formula & space group & case & method & calculated band gap [eV] \\
\hline
S5 Se3 Ta2 W2 & Cm, no. 8 & (100)-plane biaxial strain: +1.5% & RPBE & 0.00 \\
Hg1 Mg1 S8 Zn6 & P3m1, no. 156 & - & PBE0@PBE & 2.86 \\
Br6 Cs2 Pb1 Sn1 & P4/mmm, no. 123 & using the Cs2PbSnI6 cell parameters & HSE06@PBE & 2.32 \\
O4 P1 Ti1 & Cmcm, no. 63 & (010)-plane biaxial strain: +1% & DFT-r2SCAN & 0.00 \\